Compound, System, Functional, Remark, Result
bare W(110) slab, "reaction Mo(C6H6)2 → C12H11Mo* + H* (by C-H scission) at a full inhibitor layer of acetylacetone (enol) (bound by Hacac → C5H7O2* + ½ H2; 2.7 per nm²), 1.48 nm² cell", r2SCAN+rVV10, -, transition-state C–H distance (reacting atoms) 1.50 Å; transition-state H–W distance (reacting atoms) 1.80 Å; transition-state C–W distance (reacting atoms) 2.32 Å
bare Ru(0001) slab, "reaction HfCp(NMe2)3 → C11H22HfN3* + H* (by C-H scission; HfCp(NMe2)3 = (cyclopentadienyl)tris(dimethylamido)hafnium) at a full inhibitor layer of isopropanol (bound by iPrOH → C3H7O* + ½ H2; 3.8 per nm²), less one molecule per cell,, 1.57 nm² cell", r2SCAN+rVV10, "an unconfirmed saddle; the inhibitors move aside, over an unknown barrier", transition-state C–H distance (reacting atoms) 1.54 Å; transition-state H–Ru distance (reacting atoms) 1.67 Å; transition-state C–Ru distance (reacting atoms) 2.41 Å
bare Cu(111), "reaction Hf(NMe2)4 → C8H23HfN4* + H* (by C-H scission; Hf(NMe2)4 = tetrakis(dimethylamido)hafnium) at a full inhibitor layer of 3-hexyne (bound by hexyne → C6H9* + ½ H2; 2.7 per nm²), less one molecule per cell,, 1.48 nm² cell", r2SCAN+rVV10, "an unconfirmed saddle; the inhibitors move aside, over an unknown barrier", transition-state C–H distance (reacting atoms) 2.05 Å; transition-state H–Cu distance (reacting atoms) 1.72 Å; transition-state C–Cu distance (reacting atoms) 2.77 Å
bare Mo(110), "reaction Ru(tmm)(CO)3 → C7H5O3Ru* + H* (by C-H scission; Ru(tmm)(CO)3 = tricarbonyl(trimethylenemethane)ruthenium) at a full inhibitor layer of pyridine (bound by pyridine → C5H4N* + ½ H2; 4.6 per nm²), less one molecule per cell,, 1.54 nm² cell", r2SCAN+rVV10, "the inhibitors move aside, over an unknown barrier", transition-state C–H distance (reacting atoms) 1.54 Å; transition-state H–Mo distance (reacting atoms) 1.81 Å; transition-state C–Mo distance (reacting atoms) 2.30 Å